{"formula": "Ti5Pt3", "sg": "Cmmm", "case": "Pd_Pt (next to 4 Pt and 8 Ti), 1 in every 12 substituted", "xc": "MACE-MPA-0 (machine-learned potential)", "substitution energy [eV]": 0.8}
{"formula": "HfNb6MoN8", "sg": "Pmm2", "case": "vanadium replacing Nb (site 3 of 6), 1 in every 12 substituted", "xc": "r²SCAN+SOC", "remark": "doubtful: it includes the strain energy of another functional's geometry", "substitution energy [eV]": 0.4}
{"formula": "ScNbAs", "sg": "P4/nmm", "case": "Hf_Sc, 1 in every 8 substituted", "xc": "optB88-vdW", "remark": "doubtful: it includes the strain energy of another functional's geometry", "substitution energy [eV]": 0.5}
{"formula": "Al4Zr2C5", "sg": "R-3m", "case": "As_Al (site 2 of 2), 1 in every 12 substituted", "xc": "r2SCAN", "substitution energy [eV]": 2.2}